Crystal  Space group  Case  Method  Result
CaMgIn  I4/mmm  neutral O interstitial, 30-atom cell  r2SCAN  mean density of states in a window of roughly ±0.4 eV centred on EF 0.593 states/eV per atom
AgAl4  I4/m  -  HSE06  mean density of states in a window of roughly ±0.4 eV centred on EF 0.308 states/eV per atom
MnCrIr6  No. 187  -  r²SCAN+rVV10  mean density of states in a window of roughly ±0.4 eV centred on EF 0.826 states/eV per atom; spin polarization near the Fermi level 42.10 %; largest on-site spin moment 3.215 μ_B; mixing energy relative to CrIr3 and MnIr3 in the P63/mmc structure -3.842 meV atom⁻¹
Ti2WTa2C5  R3m  neutral C vacancy (next to 3 Ti and 3 W), 40-atom cell  r2SCAN  mean density of states in a window of roughly ±0.4 eV centred on EF 0.320 states/eV per atom